- yttrium manganese aluminum antimonide (Y₂Mn₂AlSb) in Amm2, orthorhombic: MACE-MPA-0 (machine-learned potential) (remark: without LO-TO splitting) top zone-centre optical mode 240 1/cm